Calculated properties

At the r2SCAN level, Te3SO12 in P-1 shows a magnetic moment per atom of 0.00 μB per atom.